Computed values

tetragonal LaNiCuGe2 [P4/nmm, No. 129]; r²SCAN; interband imaginary permittivity ε″ at 3 eV: 12; interband imaginary permittivity ε″ at 5 eV: 8.7
orthorhombic YRh2Al5 [Immm, No. 71]; r²SCAN; interband imaginary permittivity ε″ at 0.5 eV: 59; interband imaginary permittivity ε″ at 0.75 eV: 40; interband imaginary permittivity ε″ at 1 eV: 37; interband imaginary permittivity ε″ at 1.25 eV: 35; interband imaginary permittivity ε″ at 1.5 eV: 20; interband imaginary permittivity ε″ at 2 eV: 17
Mo3CrGa2C2 [P3m1]; r²SCAN; interband imaginary permittivity ε″ at 3 eV: 18; interband imaginary permittivity ε″ at 5 eV: 11
tetragonal Zr5Al [P4/mmm, No. 123]; r²SCAN; interband imaginary permittivity ε″ at 0.5 eV: 83; interband imaginary permittivity ε″ at 0.75 eV: 55; interband imaginary permittivity ε″ at 1 eV: 42; interband imaginary permittivity ε″ at 1.25 eV: 33; interband imaginary permittivity ε″ at 1.5 eV: 26; interband imaginary permittivity ε″ at 2 eV: 19
tetragonal Zr4NbNi4P4 [I4/m, No. 87]; r²SCAN; interband imaginary permittivity ε″ at 0.5 eV: 47; interband imaginary permittivity ε″ at 0.75 eV: 39; interband imaginary permittivity ε″ at 1 eV: 30; interband imaginary permittivity ε″ at 1.25 eV: 26; interband imaginary permittivity ε″ at 1.5 eV: 23; interband imaginary permittivity ε″ at 2 eV: 17
CuAgAuAl [F-43m]; r²SCAN; interband imaginary permittivity ε″ at 0.5 eV: 48; interband imaginary permittivity ε″ at 0.75 eV: 9.7; interband imaginary permittivity ε″ at 1 eV: 3.8; interband imaginary permittivity ε″ at 1.25 eV: 1.9; interband imaginary permittivity ε″ at 1.5 eV: 1.1; interband imaginary permittivity ε″ at 2 eV: 0.59
rhombohedral Ca2Pd5Au12 [R-3m, No. 166]; r²SCAN; interband imaginary permittivity ε″ at 3 eV: 12; interband imaginary permittivity ε″ at 5 eV: 4.3
Y2AgZn4Al3 [P-4m2]; r²SCAN; interband imaginary permittivity ε″ at 0.5 eV: 67; interband imaginary permittivity ε″ at 0.75 eV: 31; interband imaginary permittivity ε″ at 1 eV: 23; interband imaginary permittivity ε″ at 1.25 eV: 21; interband imaginary permittivity ε″ at 1.5 eV: 20; interband imaginary permittivity ε″ at 2 eV: 17
rhombohedral LaIrPd2Al4 [R-3m, No. 166]; r²SCAN; interband imaginary permittivity ε″ at 0.5 eV: 36; interband imaginary permittivity ε″ at 0.75 eV: 45; interband imaginary permittivity ε″ at 1 eV: 35; interband imaginary permittivity ε″ at 1.25 eV: 22; interband imaginary permittivity ε″ at 1.5 eV: 18; interband imaginary permittivity ε″ at 2 eV: 13
tetragonal ScCo4Zn8 [I4/mmm, No. 139]; r²SCAN; interband imaginary permittivity ε″ at 3 eV: 15; interband imaginary permittivity ε″ at 5 eV: 7.4
Mg3Ni2In [Fd-3m]; r²SCAN; interband imaginary permittivity ε″ at 0.5 eV: 64; interband imaginary permittivity ε″ at 0.75 eV: 27; interband imaginary permittivity ε″ at 1 eV: 28; interband imaginary permittivity ε″ at 1.25 eV: 31; interband imaginary permittivity ε″ at 1.5 eV: 38; interband imaginary permittivity ε″ at 2 eV: 24
trigonal Ba2Ni4InSn [P-3m1, No. 164]; r²SCAN; interband imaginary permittivity ε″ at 0.5 eV: 23; interband imaginary permittivity ε″ at 0.75 eV: 16; interband imaginary permittivity ε″ at 1 eV: 10; interband imaginary permittivity ε″ at 1.25 eV: 12; interband imaginary permittivity ε″ at 1.5 eV: 14; interband imaginary permittivity ε″ at 2 eV: 13
hexagonal Zr2Rh3Al [P6_3/mmc, No. 194]; r²SCAN; interband imaginary permittivity ε″ at 3 eV: 20; interband imaginary permittivity ε″ at 5 eV: 9.3
cubic Sc6Zn2CO [Fm-3m, No. 225]; r²SCAN; interband imaginary permittivity ε″ at 0.5 eV: 26; interband imaginary permittivity ε″ at 0.75 eV: 20; interband imaginary permittivity ε″ at 1 eV: 18; interband imaginary permittivity ε″ at 1.25 eV: 15; interband imaginary permittivity ε″ at 1.5 eV: 13; interband imaginary permittivity ε″ at 2 eV: 15
hexagonal HfNi3 [P6_3/mmc, No. 194]; r²SCAN; interband imaginary permittivity ε″ at 3 eV: 18; interband imaginary permittivity ε″ at 5 eV: 10
orthorhombic Sc3Ni3Zn8 [Immm, No. 71]; r²SCAN; interband imaginary permittivity ε″ at 3 eV: 9.4; interband imaginary permittivity ε″ at 5 eV: 7.7
Sc2TiNbN4 [P2/m]; r²SCAN; interband imaginary permittivity ε″ at 0.5 eV: 40; interband imaginary permittivity ε″ at 0.75 eV: 14; interband imaginary permittivity ε″ at 1 eV: 5.0; interband imaginary permittivity ε″ at 1.25 eV: 9.5; interband imaginary permittivity ε″ at 1.5 eV: 15; interband imaginary permittivity ε″ at 2 eV: 4.6
hexagonal SrIr2Ga9 [P6/mmm, No. 191]; r²SCAN; interband imaginary permittivity ε″ at 3 eV: 20; interband imaginary permittivity ε″ at 5 eV: 7.5
hexagonal Hf3CuAl3Ge2 [P-62m, No. 189]; r²SCAN; interband imaginary permittivity ε″ at 0.5 eV: 61; interband imaginary permittivity ε″ at 0.75 eV: 46; interband imaginary permittivity ε″ at 1 eV: 45; interband imaginary permittivity ε″ at 1.25 eV: 31; interband imaginary permittivity ε″ at 1.5 eV: 27; interband imaginary permittivity ε″ at 2 eV: 25
ReBe22 [Fd-3m]; r²SCAN; interband imaginary permittivity ε″ at 0.5 eV: 60; interband imaginary permittivity ε″ at 0.75 eV: 34; interband imaginary permittivity ε″ at 1 eV: 28; interband imaginary permittivity ε″ at 1.25 eV: 29; interband imaginary permittivity ε″ at 1.5 eV: 25; interband imaginary permittivity ε″ at 2 eV: 20
tetragonal Ni2AgZn3 [P4/mmm, No. 123]; r²SCAN; interband imaginary permittivity ε″ at 3 eV: 12; interband imaginary permittivity ε″ at 5 eV: 7.5
hexagonal LaAuSn [P6_3mc, No. 186]; r²SCAN; interband imaginary permittivity ε″ at 0.5 eV: 15; interband imaginary permittivity ε″ at 0.75 eV: 9.9; interband imaginary permittivity ε″ at 1 eV: 12; interband imaginary permittivity ε″ at 1.25 eV: 25; interband imaginary permittivity ε″ at 1.5 eV: 41; interband imaginary permittivity ε″ at 2 eV: 21
VZnAl2 [P4/mmm]; r²SCAN; interband imaginary permittivity ε″ at 0.5 eV: 45; interband imaginary permittivity ε″ at 0.75 eV: 25; interband imaginary permittivity ε″ at 1 eV: 25; interband imaginary permittivity ε″ at 1.25 eV: 31; interband imaginary permittivity ε″ at 1.5 eV: 23; interband imaginary permittivity ε″ at 2 eV: 20
tetragonal YPd2P2 [I4/mmm, No. 139]; r²SCAN; interband imaginary permittivity ε″ at 3 eV: 12; interband imaginary permittivity ε″ at 5 eV: 6.8